Calculations on Sc$_3$GeTe$_2$ (Immm, No. 71) with SCAN yield a density of states within about 0.2 eV of the Fermi energy of 0.397 states/eV per atom.
With r2SCAN meta-GGA, we obtain for Ba$_2$Rh$_2$Zn (R-3m, No. 166) (remark: doubtful) a density of states within about 0.2 eV of the Fermi energy of 0.603 states/eV per atom.